First-principles data

perovskite TbScO3, stress-free, space group Pnma, pseudocubic axes a ≤ b ≤ c by PBEsol -> lattice parameter a 3.927 angstrom, b-axis lattice constant 3.927 angstrom, c-axis length 3.936 angstrom, V_cell/Z 60.62 Å³
w-AlN:Sc with Sc at 8.33% of cation sites, (0001) film, in-plane biaxial strain -3%, a single quasi-random Al44Sc4N48 configuration by PBEsol (remark: not checked against measurements) -> lattice parameter a 3.056 angstrom, unit-cell parameter c 5.099 angstrom